DFT results

1. CoY₂N₂ (I4/mmm): DFT (PBEsol) net magnetic moment μ 0.22 μB/atom
2. Be₈Ni₁₄Mn₃Si₃ (P4/nmm): r2SCAN meta-GGA density 6.86 g/cm^3, energy relative to the most stable decomposition products 38 meV per atom, E_coh 4.70 eV per atom, density of states at the Fermi energy 0.48 per eV per atom
3. BiCrMg₂ (P2/m): r²SCAN+rVV10 atomic volume 23.3 Å^3/atom
4. CuNi₂Mo (P4/mmm): r2SCAN meta-GGA net magnetic moment μ 0.00 μB/atom